Formula & Space group & System & Method & Remark & Result & measured \\
\hline
Cs3CoCl5 & I4/mcm & Se substituting for Cl (next to 1 Co), 1 in 20 & DFT-HSE06 & - & lattice constant a 9.406 Å; c lattice constant 14.78 Å; mean dopant–nearest-neighbour distance 2.332 Å; ΔV/V (per-atom volumes) 0.860 % & - \\
intermetallic VNi$_{14}$Ga & P4/mmm & Pd-on-Ni substitution (Pd$_{Ni}$) (site 1 of 5), substituted fraction x = 1/28 & DFT-r2SCAN & doubtful & lattice constant a 4.982 Å; c lattice constant 7.032 Å; doped-site bond distance d$_{avg}$, averaged over the 12 nearest neighbours 2.526 Å; ΔV/V (per-atom volumes) 1.411 % & - \\
Y$_{2}$C$_{3}$N$_{6}$ & C2/m & As-on-N substitution (As$_{N}$) (site 2 of 3), doped with 16.7% arsenic & DFT-HSE06 & - & lattice constant a 17.97 Å; unit cell dimension b 3.788 Å; c lattice constant 5.259 Å; mean dopant–nearest-neighbour distance 1.792 Å; ΔV/V (per-atom volumes) 26.54 % & - \\
rubidium calcium nickel fluoride Rb$_{2}$CaNiF$_{6}$ & Fm-3m & Ga-on-Ni substitution (Ga$_{Ni}$), substituted fraction x = 1/4 & DFT-r2SCAN & - & lattice constant a 8.538 Å; doped-site bond distance d$_{avg}$, averaged over the 6 nearest neighbours 1.909 Å; ΔV/V (per-atom volumes) 1.638 % & - \\
WTi$_{2}$Si$_{2}$C$_{5}$ & R3m & Ge-on-C substitution (Ge$_{C}$) (site 3 of 5), substituted fraction x = 1/20 & DFT-r2SCAN & - & lattice constant a 3.197 Å; c lattice constant 41.61 Å; doped-site bond distance d$_{avg}$, averaged over the 4 nearest neighbours 2.336 Å; ΔV/V (per-atom volumes) 2.803 % & - \\
calcium iridium indium germanide Ca$_{2}$Ir$_{4}$InGe$_{3}$ & C222 & Cu-on-Ge substitution (Cu$_{Ge}$) (5-fold site), substituted fraction x = 1/9 & DFT-r2SCAN & - & lattice constant a 5.969 Å; unit cell dimension b 5.971 Å; c lattice constant 10.47 Å; doped-site bond distance d$_{avg}$, averaged over the 5 nearest neighbours 2.519 Å; ΔV/V (per-atom volumes) -0.095 % & - \\
intermetallic Ru$_{2}$AgCu$_{3}$ & Amm2 & - & DFT-PBEsol & - & lattice constant a 4.429 Å; unit cell dimension b 2.515 Å; c lattice constant 14.18 Å; calculated density 10.53 g/cc; mean nearest-neighbour (NN) spacing 2.515 Å; smallest interatomic separation 2.515 Å & - \\
calcium silver zinc phosphide Ca$_{2}$AgZn$_{2}$P$_{3}$ & P6$_{3}$/mmc & - & DFT-r2SCAN & - & lattice constant a 4.162 Å; c lattice constant 21.27 Å & - \\
In7P5As2 & I-4m2 & - & DFT-r2SCAN & - & lattice constant a 4.220 Å; c lattice constant 41.69 Å & - \\
Cs$_{3}$PoSe & P-6 & - & DFT-r2SCAN & - & lattice constant a 9.813 Å; c lattice constant 6.092 Å & - \\
Ge6SSeTe4 & P3m1 & substitutional Sn impurity at the Ge site (site 3 of 6), Sn doping level: 16.7% & r2SCAN+rVV10 & - & lattice constant a 4.108 Å; c lattice constant 21.36 Å; doped-site bond distance d$_{avg}$, averaged over the 3 nearest neighbours 2.956 Å; ΔV/V (per-atom volumes) 2.859 % & - \\
platinum telluride PtTe & P6$_{3}$/mmc & - & DFT-r2SCAN & - & lattice constant a 4.239 Å; c lattice constant 5.630 Å; calculated density 12.23 g/cc; mean nearest-neighbour (NN) spacing 2.819 Å; smallest interatomic separation 2.815 Å & a = 4.138, c = 5.461 Å (NiAs type) \\
Mg2Sc2Ag3 & R-3m & W substituting for Sc, 1 in 8 & DFT-r2SCAN & - & lattice constant a 4.794 Å; c lattice constant 21.34 Å; doped-site bond distance d$_{avg}$, averaged over the 10 nearest neighbours 2.922 Å; ΔV/V (per-atom volumes) -1.418 % & - \\
gadolinium niobate (GdNbO$_{4}$) & C2/c & Bi-on-Nb substitution (Bi$_{Nb}$), substituted fraction x = 1/4 & DFT-PBEsol & - & lattice constant a 7.142 Å; unit cell dimension b 11.06 Å; c lattice constant 5.139 Å; doped-site bond distance d$_{avg}$, averaged over the 4 nearest neighbours 2.033 Å; ΔV/V (per-atom volumes) 2.010 % & - \\
palladium bismuth antimonide Pd$_{3}$Bi$_{3}$Sb & R-3 & Au-on-Bi substitution (Au$_{Bi}$), substituted fraction x = 1/12 & DFT-PBEsol & - & lattice constant a 8.166 Å; c lattice constant 16.43 Å; doped-site bond distance d$_{avg}$, averaged over the 5 nearest neighbours 2.849 Å; ΔV/V (per-atom volumes) -3.095 % & - \\
L10 VIr & P4/mmm & Si-on-Ir substitution (Si$_{Ir}$), substituted fraction x = 1/16 & DFT-r2SCAN & - & lattice constant a 2.715 Å; c lattice constant 3.686 Å; doped-site bond distance d$_{avg}$, averaged over the 12 nearest neighbours 2.695 Å; ΔV/V (per-atom volumes) -0.379 % & - \\